HSE06 predicts that the (100) CuS4SrTa surface (#11) (11.1 Å film) has a theoretical Eg^dir of 0.495 eV.